{"formula": "beta-Si3N4", "sg": "P63/m", "case": "Sn on Si's site, charge 0", "xc": "DFT-r2SCAN", "mean Bader charge per atom for 4 N atoms lying 2.0 Å from the defect center [e]": -2.09, "Bader charge of one N atom 3.0 Å from the defect center [e]": -2.31, "mean Bader charge per atom for 3 Si atoms lying 3.0 Å from the defect center [e]": 3.09, "mean Bader charge per atom for 3 Si atoms lying 3.1 Å from the defect center [e]": 3.09, "mean Bader charge per atom for 2 Si atoms lying 3.2 Å from the defect center [e]": 3.09, "Bader charge of one N atom 3.3 Å from the defect center [e]": -2.31}
{"formula": "NH2-functionalized α-cristobalite SiO2(101) (4.9 groups/nm²)", "case": "surface N atom (bonded to 2 H and Si, and to Hf of the adsorbate; donating an H bond to N; 0.4 Å below the adsorbate-free surface's top heavy atom) beside the adsorbed product of the step N-H* + Hf(NEtMe)4 → N-Hf(NEtMe)3* + HNEtMe, 0.61 nm⁻² coverage", "xc": "r2SCAN on r2SCAN+rVV10 geometries", "remark": "one of several forms of this termination; the surface is metastable, as it has a lower form; the product may have lower forms", "net Bader charge of the nitrogen atom in the ground state [e]": -1.65, "Bader charge on core-ionised N, counting the hole's positive charge [e]": -1.44}